Simulation summary

At the hybrid DFT (HSE06) level, a neutral Ge-on-Fe antisite in YFeGe2 [R-3m] (32-atom cell, from the pure elements) (remark: not the ground state; doubtful: it includes the strain energy of another functional's geometry) shows a formation energy E_f of 0.98 eV.

At the AM05 level, platinum on the aluminum site (PtAl) (site 4 of 7) in monoclinic Al₄Mo [Cm, monoclinic] (1 out of 24) shows an electronic DOS in a window of about ±0.4 eV centered on the Fermi energy of 0.421 states/eV per atom.

At the DFT (LDA) level, trigonal C₂HfTa₃ [P-3m1, trigonal] (remark: doubtful: it includes the strain energy of another functional's geometry) shows a heat of formation of -0.63 eV per atom.

At the PET-OMat-S (machine-learned potential) level, tetragonal CrFe₂Ni₅ [I4/mmm, tetragonal] shows a Voigt–Reuss–Hill shear modulus of 92.52 GPa, a Young's modulus E in the Hill approximation of 235.3 GPa, a C11 of 327.0 GPa, a C12 of 57.55 GPa, a C13 of 130.2 GPa and a C33 of 254.7 GPa.

At the DFT (PBEsol) level, lead on the ruthenium site (PbRu) in hexagonal Ba₃O₉Ru₂Zr [P6₃/mmc, hexagonal] (1 out of 4) shows an electronic DOS in a window of about ±0.4 eV centered on the Fermi energy of 0.439 states/eV per atom.

According to DFT (PBEsol), the (100) surface of Sc2Pt5Zn [Pbam] (5.6 Å film) has a workfunction of 3.98 eV.

At the r²SCAN+SOC level, carbon on the nitrogen site (CN) (site 3 of 4) in rhombohedral Al₂N₆NbW₃ [R3, rhombohedral] (5.56% C doping) (remark: doubtful: the cells may differ in a second way, such as a distortion that only some of them made, so their differences needn't come from the stated change) shows an electronic DOS in a window of about ±0.4 eV centered on the Fermi energy of 0.259 states/eV per atom.

According to DFT (LDA), a neutral Sn vacancy (site 1 of 2) in MgSn4Te5 [C2/m] (30-atom cell) has a theoretical largest gap near E_F of 0.263 eV and a theoretical energy gap between occupied and unoccupied states of 0.000 eV.

At the hybrid DFT (HSE06) level, the (11-20) trigonal CuIr₄RuW₂ surface [P3m1, trigonal] (d_slab = 5.5 Å) (remark: doubtful: it includes the strain energy of another functional's geometry) shows a surface energy per unit area of 3.22 J/m².

At the hybrid DFT (HSE06) level, the (101) surface of Sc3Cu2Al [P4/mmm] (6.1 Å film) shows a theoretical band gap of 0.00 eV.

At the DFT (PBEsol) level, the (101) tetragonal IrNi₅Pt₄ surface [P4/mmm, tetragonal] (d_slab = 10.6 Å) shows a workfunction of 5.11 eV.

According to hybrid DFT (HSE06), the (100) orthorhombic Ga₃N₂P surface [Imm2, orthorhombic] (d_slab = 8.5 Å) has a theoretical band gap of 2.41 eV.

According to BLYP, tetragonal Hf₂RhRu [P4/mmm, tetragonal] has a heat of formation of -0.85 eV per atom.

According to PBEsol+DMFT, a neutral niobium-site vacancy (v_Nb) (site 2 of 2) in orthorhombic Nb₂S₈VW [Pmm2, orthorhombic] (supercell of 24 atoms) has a max. long-lived d moment (PM state) of 0.347 Bohr magnetons and a largest instantaneous d-shell magnetic moment of 1.820 Bohr magnetons.

At the vdW-DF-cx level, the (010) surface of V5Cu [Cmmm] (6.0 Å film) shows a surface energy per unit area of 3.49 J/m².

At the DFT (PBEsol) level, a neutral platinum-site vacancy (VPt) (site 5 of 5) in tetragonal HfMgPt₁₄ [P4/mmm, tetragonal] (supercell size: 32 atoms, reference: pure elements) shows a formation energy E_f of 1.54 eV.